hexagonal TiAu₅ in P6̄2m, using the ScAu₅ cell parameters; DFT-PBEsol; resistivity from phonons at 300 K (in the basal plane) 34.93 μΩ cm; resistivity from phonons at 300 K (along c) 25.22 μΩ cm; electron-phonon coupling constant λ 0.476; electrons' mean free path at 300 K 4.949 nm
RuRh4Al5 in P4/mmm; DFT (r2SCAN); formation energy -1.1 eV/atom
orthorhombic Ir₆Cd₃AlGa₂ in Cmmm; DFT (r2SCAN); volume 15 Å³/atom
rhombohedral Sn₃Si₁₁ in R3m; hybrid DFT (HSE06) (remark: doubtful: it includes the strain energy of another functional's geometry); formation energy 0.1 eV/atom
cubic PdAl₂ in Fm3̄m, (001) plane strained biaxially by +3.6%; hybrid DFT (HSE06) (remark: without LO-TO splitting); highest zone-center phonon frequency 311 cm-1
trigonal MnRu₃Ga₂ in P3̄m1, using the MnNi₃Ga₂ cell parameters; OFR2; density of states within about 0.2 eV of the Fermi level 0.508 states/eV per atom; spin polarisation near the Fermi level 10.93 %; largest spin moment on one atom 2.367 μB
monoclinic Al₃P₂As in C2/m; PET-OMAD-S (machine-learned potential) (remark: doubtful); mean lattice thermal conductivity at 300 K 21.06 W/(m K); mean lattice thermal conductivity at 300 K with a single isotope of each element 21.06 W/(m K)
Cu3Au-type TiPt₃, 8 GPa; DFT (r2SCAN); lattice constant a 3.883 Å; density 17.95 g/cm³; mean distance to the nearest neighbour 2.746 Å; shortest distance from Pt to its first shell of neighbours 2.746 Å; longest distance from Pt to its first shell of neighbours 2.746 Å; change in volume -2.846 %; vs measured: TiPt3 (L1_2, Pm-3m) at ambient pressure: a = 3.898 Å (298 K)
hexagonal ZrNbC in P6̄2m, using the ZrWC cell parameters; DFT-PBEsol; density of states within about 0.2 eV of the Fermi level 0.807 states/eV per atom
BaSrGa4O8 in P-31m; rMS-RPBEl; mean electron effective mass 0.36 m_e
A15 V3Sb in Pm-3n; hybrid DFT (HSE06); formation energy -0.4 eV/atom
rhombohedral Cd₈S₆SeTe in R3m, uniaxially strained by -2% along [0001]; r2SCAN50; calculated smallest direct gap 2.916 eV; energy relative to the unstrained cell 2.384 meV/atom; uniaxial stress, positive in tension -1.425 GPa
YZn2Ga2 in I4/mmm, at 4.5 GPa; LDA (VWN); density of states within about 0.2 eV of the Fermi level 0.241 states/eV per atom
orthorhombic BaO₃ in Aea2, 7.5 GPa; DFT (r2SCAN); lattice constant a 5.503 Å; lattice constant b 7.220 Å; lattice constant c 6.033 Å; density 5.135 g/cm³; mean distance to the nearest neighbour 1.733 Å; shortest distance from Ba to its first shell of neighbours 2.627 Å
monoclinic TiSe₂I₂ in C2/m, using the ZrSe₂I₂ cell parameters; HSE06+D3; calculated smallest direct gap 1.748 eV
rhombohedral YNbP₂ in R3̄m, using the YHfP₂ cell parameters; PBEsol+DMFT; largest lasting moment of a d shell in the paramagnet 0.166 μB; largest instantaneous moment of a d shell 1.769 μB; mass enhancement of the quasiparticles 1.140